Calculated properties

compound  space group  case  functional  remark  result
trigonal Hf₂NbSe₂Te₄  P3m1, #156  neutral V_Se defect (site 1 of 2), 36-atom cell, from the pure elements  optB88-vdW  doubtful: it includes the strain energy of another functional's geometry  formation energy E_f 4.16 eV
tetragonal FePt₂  I4₁/amd, #141  -  DFT (PBEsol)  -  volume 14.0 Å³/atom
Ta₅Nb₂Ni₆  -  slab model of the (101̄1) surface, about 8 Å thick (on the ordered crystal's own axes), with Mo for the outermost Nb  DFT-LDA  -  work function 4.72 eV
beta-cristobalite SiO₂  I4̄2d, #122  Ir_Si defect, 6.25% Ir  HSE06 hybrid DFT  -  lattice parameter along the a axis 5.127 Å; unit-cell edge length c 7.008 Å; mean dopant-site bond length (CN = 4) 1.878 Å; relative variation of the volume per atom -0.116 %
orthorhombic HfIn₂  Cmmm, #65  (010) surface, 20.2 Å film  r2SCAN meta-GGA  -  work function 3.92 eV
rhombohedral La₄Zn₃Ga  R3̄m, #166  (112̄0) surface, 10.4 Å film  HISS  -  calculated band-gap energy 0.00 eV
hexagonal Ti₃GaN₂  P6₃/mmc, #194  neutral V_Ga defect, 48-atom cell  r2SCAN meta-GGA  -  mean radial shift ⟨Δr⟩ of the defect's first neighbours (negative if inward) -0.014 Å; maximum displacement of a host atom from its unrelaxed position 0.069 Å
rhombohedral InAl₄P₃Sb₂  R3m, #160  (112̄0) surface, 4.1 Å film  SOGGA  -  calculated band-gap energy 1.79 eV
Zr3O2  R-3c  -  r2SCAN meta-GGA  -  volume 14.4 Å³/atom
half-Heusler LiZnAs  F-43m  (110) surface, 12.5 Å film  r²SCAN+D3(BJ)  -  surface energy per unit area 0.80 J m-2
rhombohedral SnAsTe₃  R3m, #160  2D sheet, 2 layers  rVV10  -  N(E) within ~0.2 eV of E_F 0.535 states/eV per atom
PdAu₂Sn₆  -  slab model of the (100) surface, about 10 Å thick (on the ordered crystal's own axes)  HSE06 hybrid DFT  doubtful  N(E) within ~0.2 eV of E_F 0.437 states/eV per atom